DFT results

Sb3GaSeS3Te2, sheet / PBEsol / mixing enthalpy ΔH<sub>mix</sub> with respect to Sb<sub>3</sub>GaSe<sub>4</sub>Te<sub>2</sub> and Sb<sub>3</sub>GaS<sub>4</sub>Te<sub>2</sub> in the same 2D structure 10.96 meV per atom
Sb<sub>3</sub>GaSe<sub>3</sub>STe<sub>2</sub>, nanosheet / PBEsol / mixing enthalpy ΔH<sub>mix</sub> with respect to Sb<sub>3</sub>GaSe<sub>4</sub>Te<sub>2</sub> and Sb<sub>3</sub>GaS<sub>4</sub>Te<sub>2</sub> in the same 2D structure -2.830 meV per atom